{"compound": "Ta(110) on Pd2Si(11−21) (Fe2P structure)", "method": "r2SCAN+rVV10", "remark": "this method failed its lab check", "ideal work of separation [J m⁻²]": 4.10, "work of adhesion (lesser of the work of separation and twice the metal surface energy) [J m⁻²]": 4.10, "equilibrium contact angle [°]": 64}
{"compound": "GaAs covered by amorphous Ta0.6Hf0.4O2.3", "method": "dielectric-dependent PBE0", "remark": "a learned potential made the glass; this method failed its lab check", "theoretical band gap of the dielectric [eV]": 5.632}